At the r2SCAN+rVV10 level, an isolated slab with 8 metal-atom layers built from bulk non-polar Pbcn HfO₂ in the (101) orientation (Miller indices referred to a 4.9 × 5.7 × 5.2 Å cell, 3 H₂O adsorbed per 41 Å² surface cell on each side) (remark: not checked against measurements) shows a surface stress σs parallel to the 5.71 Å side of the cell (+ tensile, − compressive) of 0.01 N/m, a surface stress f⊥ (perpendicular to the 5.71 Å cell edge, positive for tension) of -0.40 N/m and an absolute shear surface stress along the 5.71 Å lattice vector of 0.34 N/m.